First-principles data

With r2SCAN-D4//rev-vdW-DF2, we obtain for the sublimation In2(CH2SiMe3)4(dmae)2(s) → In2(CH2SiMe3)4(dmae)2(g) (CH2SiMe3 has SMILES C[Si](C)(C)[CH2-]) (C2/c molecular crystal with 2 formula units in the primitive unit cell) (remark: the same calculation in rev-vdW-DF2 missed its lab check on differences between like compounds) a static sublimation energy (no vibrations) of 146.7 kJ/mol, a sublimation enthalpy at 298 K (estimated as the static energy minus 2RT) of 141.8 kJ/mol and a D4 dispersion part of the static sublimation energy of 108.6 kJ/mol.